With LAK on r²SCAN geometries, we obtain for an O atom (bonded to 1 In, 2 Ga and 1 Zn; 3.75 Å from the defect) at interstitial H (charge -1; as a hydroxyl; nearest metals Ga at 2.2 Å, In at 2.6 Å, In at 2.6 Å, Zn at 2.9 Å and In at 3.4 Å) in non-crystalline InGaZnO4 formed by cooling at 270 kelvin per picosecond (remark: such values missed their lab check; a learned potential made the glass; it may ionize in a larger cell; metals trap two of the electrons, and in HSE06 such forms are almost never as stable as charge +1) a nuclear quadrupole coupling constant C_Q of ¹⁷O of -1.73 MHz.
Calculations on VN in P-6m2 with PBEsol on r²SCAN geometries yield a ΔE_f of -1.38 eV atom⁻¹. Experiment gives VN (Fm-3m) a formation enthalpy of -217.2 kJ/mol (298 K).
Calculations on Ta(N(CH3)2)3(NH2) adsorbed on N-terminated ε-TaN(10-11) with rev-vdW-DF2 (remark: this method missed its lab check) yield a formation energy referenced to solid Ta and gas-phase CH4, NH3 and H2 of 0.28 eV.
With HSE06-D3(BJ)//r²SCAN+rVV10, we obtain for the etch step (*C)2SiF2 + HF(g) + H2O(g) → (*C)SiF3 + *CH + H2O(g) (HF breaking the Si-C back bond, with H2O as the proton's relay; once the site has reacted with 1 HF) on H-terminated 4H-SiC(0001) (one H per surface Si atom) (0.98 nm² cell) (remark: on the hexagonally stacked one of this polytype's two terraces) a calculated thin-slab energy gap before the reaction step, taking surface states into account of 3.38 eV, an E_HOMO (slab, before reaction, vs. vacuum) of -6.77 eV and a lowest unoccupied level of the slab relative to the vacuum level before reaction of -3.40 eV.
With RPBE//rev-vdW-DF2, we obtain for the reaction CH3NCH* → CH3N* + CH* on Co(0001) (remark: the barrier may be too low, as DFT didn't follow the whole path) an activation energy from the adsorbed reactant of 1.03 eV.
With rev-vdW-DF2//r²SCAN+rVV10, we obtain for NH adsorbed on the hydroxylated monoclinic HfO2 (-111) surface (2.3 terminal OH/nm² and 2.3 bridging OH/nm²) (coverage 0.76 per nm², intact) (remark: not checked against measurements) an adsorption energy E_ads (negative = exothermic) of -2.23 eV.
Calculations on a suspended (111)-oriented film, 0.66 nm in thickness, of zirconium nitride ZrN in Fm-3m, No. 225 (5 atomic layers, both faces Zr-terminated, 300 K, current along [1-21]) with RPBE on rescaled r²SCAN geometries (remark: not checked against measurements) yield a conductance per unit width in the ballistic limit (Fermi energy shifted by -0.2 eV) of 5.47 G₀/nm, a conductance per unit width in the ballistic limit (Fermi energy shifted by -0.1 eV) of 5.82 G₀/nm, a conductance per unit width in the ballistic limit (Fermi energy shifted by +0.1 eV) of 3.65 G₀/nm and a conductance per unit width in the ballistic limit (Fermi energy shifted by +0.2 eV) of 4.65 G₀/nm.
With transition-state theory on rev-vdW-DF2//r²SCAN+rVV10, we obtain for the reaction Ge2H6(g) → GeH3* + GeH3* (dissociative adsorption; GeH3 goes to the Si atom and GeH3 to the Ge atom) at the two atoms of one dimer (bare Si and bare Ge) on H-terminated Si0.5Ge0.5(001)-(2×1) apart from the reaction site, pseudomorphically strained to Si (−2.0%) (2.36 nm² cell) (remark: r2SCAN+rVV10 missed its lab check on barriers; a lower path may exist; one random arrangement of the alloy) a base-10 logarithm of the per-site rate (s⁻¹, per free site) of barrier crossing from the gas at 1 Torr and 400 °C of -0.4, a base-10 logarithm of the per-site rate (s⁻¹, per free site) of barrier crossing from the gas at 1 Torr and 600 °C of 0.1, a base-10 logarithm of the per-site rate (s⁻¹, per free site) of barrier crossing from the gas at 1 Torr and 800 °C of 0.5, a base-10 logarithm of the per-site rate (s⁻¹, per free site) of barrier crossing from the gas at 1 Torr and 1000 °C of 0.8, a lg(k/s⁻¹), adsorbed state → TS, at 400 °C of 6.8 and a lg(k/s⁻¹), adsorbed state → TS, at 600 °C of 8.1.
Calculations on an ordered monolayer of the phosphonic acid C4H11O3P (R-PO(OH)2 → RPO3H* + H*, R = butyl, H* on a surface anion) on bare wurtzite ZnO(10-10) with r²SCAN+rVV10 on rev-vdW-DF2 geometries (remark: not checked against measurements; a small difference, which magnifies errors; at one density or more, a proton has passed between the heads, so the equation gives their average form) yield a reaction energy per additional molecule as coverage goes from 2.98 to 3.98 nm⁻² (negative if favourable) of -2.2 eV.
With rev-vdW-DF2, we obtain for a single Ru dopant replacing a host atom 2.2 Å under the Ti(0001) surface (remark: this method missed its lab check on pure metals; magnetic, but relaxed without spin; run without spin, though it may be magnetic; a whole plane shifted sideways, so it may depend on the slab's size) a substitutional energy of Ru at the Ti site (μ_Ru and μ_Ti from the pure solids) of -0.58 eV and an E_segr from a like site at 4.5 Å depth to this site (negative if exothermic) of 0.00 eV.
With r²SCAN on PBEsol geometries, we obtain for Mo-site Re impurity at the edge dislocation (b = 1/2⟨111⟩) in Mo in Im-3m, No. 229 (Burgers vector 1/2⟨111⟩, line along ⟨112⟩, glide plane (110), one defect per 7.7 Å of line) (remark: this method missed its lab check in other metals) a defect–dislocation binding energy, positive for attraction of 0.30 eV.
Calculations on the reaction N-H* + SiMe3(NC4H8) → N-SiMe3* + pyrrolidine (first ligand exchange) on β-Si3N4(0001) with 6.0 NH2 and 6.0 NH per nm² (1.50 nm² cell) with ωB97M-V//r²SCAN+rVV10 (remark: not checked against measurements) yield a ΔE_ads before reaction (negative if bound) of -0.70 eV, an E(separated products) − E(separated reactants) of -0.32 eV, a ΔE_rxn from the separated reactants to the adsorbed products, prior to desorption of -0.76 eV and an energy cost of desorbing the gaseous product from the surface of 0.44 eV.